Calculated properties

formula, space group, case, functional, remark, result
Co2 Ni1, I4_1/amd, "(001) surface plane, 10.3 Å film", DFT (PBEsol), doubtful, spin polarisation near the Fermi level -80.33 %
Ba1 La1 Mn2 S5, P4/mmm, "point defect I_S (site 2 of 2), 1 in 20", HSE06 hybrid DFT, not the ground state, spin polarisation near the Fermi level 99.61 %; net spin moment of the cell 37 μB; largest spin moment on one atom 4.318 μB
VPd3Au12, P4/mmm, "neutral V interstitial, 32-atom cell", r2SCAN+D3(BJ), -, spin polarisation near the Fermi level 8.33 %; net spin moment of the cell 3.071 μB; largest spin moment on one atom 2.693 μB
Mg1 O4 V2, I4_1/amd, "point defect Nb_Mg, 1 in 4", r2SCAN+D3(BJ), not the ground state, spin polarisation near the Fermi level 98.41 %; net spin moment of the cell 19 μB; largest spin moment on one atom 1.883 μB
Fe1 Ga2 Mn1 Ru4, P4/mmm, -, r2SCAN meta-GGA, "doubtful: the average over energy may be far from the value at the Fermi level itself, and can even change the other way", spin polarisation near the Fermi level 61.70 %
Ca1 Co4 In6, I-42m, "(001) surface plane, 9.5 Å film", r2SCAN meta-GGA, doubtful, spin polarisation near the Fermi level 1.07 %
Co2 P2 Y1, P4/nmm, "(100) surface plane, 3.9 Å film", DFT (PBEsol), doubtful, spin polarisation near the Fermi level -27.79 %
TaMoSe3Te, Pmm2, "Fe substituting for Mo (next to 4 Se and 2 Te), 12.5% Fe", HSE06 hybrid DFT, -, spin polarisation near the Fermi level 5.00 %; net spin moment of the cell 2.081 μB; largest spin moment on one atom 2.966 μB